hcp Ag by r2SCAN → density of states within about 0.4 eV of the Fermi level 0.266 states/eV per atom